{"formula": "ZnTiO₃", "sg": "#221", "xc": "GGA-PBE", "remark": "doubtful", "DOS near EF (about ±0.2 eV) [states/eV per atom]": 0.089}
{"formula": "half-Heusler MgAgSb", "case": "(001) in-plane biaxial strain of +2.4%", "xc": "GGA-PBEsol", "DOS near EF (about ±0.2 eV) [states/eV per atom]": 0.166, "mean carrier speed at the Fermi energy [10⁵ m/s]": 6.893, "strain energy [meV atom⁻¹]": 5.023, "⟨σ∥⟩ (tension positive) [GPa]": 1.348}
{"formula": "ZrReSe₄", "sg": "#187", "xc": "r2SCAN+rVV10", "DOS near EF (about ±0.2 eV) [states/eV per atom]": 0.582}
{"formula": "TiMoTe₄", "sg": "#187", "xc": "rev-vdW-DF2", "DOS near EF (about ±0.2 eV) [states/eV per atom]": 0.339}
{"formula": "SrCePdO4", "sg": "I4mm", "xc": "GGA-PBE", "remark": "doubtful", "DOS near EF (about ±0.2 eV) [states/eV per atom]": 0.654}
{"formula": "Hf₃TiN₄", "sg": "#12", "case": "(010) in-plane biaxial strain of -1.5%", "xc": "GGA-PBE", "DOS near EF (about ±0.2 eV) [states/eV per atom]": 0.371, "strain energy [meV atom⁻¹]": 8.257, "⟨σ∥⟩ (tension positive) [GPa]": -7.996}
{"formula": "NiO", "sg": "F-43m", "xc": "GGA-PBE", "DOS near EF (about ±0.2 eV) [states/eV per atom]": 0.920, "mean carrier speed at the Fermi energy [10⁵ m/s]": 2.716, "degree of spin polarisation around EF [%]": -40.34, "largest single-site spin moment (m_max) [μB]": 1.330, "measured": "NiO (Fm-3m): ordered moment 1.81 μB (single crystal, for Ni, form factor extrapolated to Q = 0, neutron diffraction)"}
{"formula": "ZrSi₂Ge₃", "sg": "#119", "xc": "DFT-LDA", "DOS near EF (about ±0.2 eV) [states/eV per atom]": 0.449}
{"formula": "MoReSe4", "sg": "P-6m2", "case": "on the lattice of MoReS4", "xc": "DFT-LDA", "DOS near EF (about ±0.2 eV) [states/eV per atom]": 0.459}
{"formula": "LiMgPt₄", "sg": "#174", "xc": "GGA-PBE", "DOS near EF (about ±0.2 eV) [states/eV per atom]": 0.461}
{"formula": "α-NiS", "case": "(0001) in-plane biaxial strain of -1%", "xc": "rSCAN", "DOS near EF (about ±0.2 eV) [states/eV per atom]": 0.614, "mean carrier speed at the Fermi energy [10⁵ m/s]": 3.471, "strain energy [meV atom⁻¹]": 2.250, "⟨σ∥⟩ (tension positive) [GPa]": -2.491}
{"formula": "Ti2SSe2Te", "sg": "P3m1", "xc": "rev-vdW-DF2", "DOS near EF (about ±0.2 eV) [states/eV per atom]": 0.570}
{"formula": "ScBiFe₂O₆", "sg": "#146", "xc": "GGA-PBE", "DOS near EF (about ±0.2 eV) [states/eV per atom]": 0.515, "degree of spin polarisation around EF [%]": -99.99, "largest single-site spin moment (m_max) [μB]": 3.586}
{"formula": "AuCu3-type LaSn₃", "case": "uniaxial strain ∥ [001]: +0.75%", "xc": "r²SCAN", "remark": "doubtful", "DOS near EF (about ±0.2 eV) [states/eV per atom]": 0.565}
{"formula": "Zr₅Nb₃", "sg": "#6", "case": "same cell size and shape as Ti₅Nb₃", "xc": "GGA-PBEsol", "DOS near EF (about ±0.2 eV) [states/eV per atom]": 0.989}
{"formula": "Nb₂VN₃", "sg": "#187", "case": "at 4 GPa", "xc": "GGA-PBEsol", "DOS near EF (about ±0.2 eV) [states/eV per atom]": 0.145}